AsSb3STe2Se3 in Cm, silicon incorporated on the antimony sublattice (SiSb) (next to 2 S, 2 Se and 1 Te), 1 in 9 by DFT (LDA) (remark: doubtful: it includes the strain energy of another functional's geometry) => substitution energy 0.74 eV